crystal; method; result
InAlAs (In fraction 0.25)–InGaAs (In fraction 0.6875) heterointerface, strained to InP (001); HSE06+SOC; "electron barrier from the first layer into the second -0.915 eV; hole barrier from the first layer into the second -0.360 eV; calculated first layer's gap 1.753 eV; calculated second layer's gap 0.477 eV"
GaN–AlGaN (Al fraction 0.1875) heterointerface, strained to GaN (10−10); HSE06+SOC; "electron barrier from the first layer into the second 0.183 eV; calculated first layer's gap 3.222 eV; calculated second layer's gap 3.503 eV"
In0.625Al0.1875Ga0.1875As–InP heterointerface, strained to InP (001); HSE06+SOC; "electron barrier from the first layer into the second 0.169 eV; hole barrier from the first layer into the second 0.359 eV; calculated first layer's gap 0.856 eV; calculated second layer's gap 1.384 eV"
AlAsP (P fraction 0.4375)–GaAs heterointerface, strained to GaAs (001); HSE06+SOC; "electron barrier from the first layer into the second 0.120 eV; hole barrier from the first layer into the second -0.730 eV; calculated first layer's gap 1.914 eV; calculated second layer's gap 1.304 eV"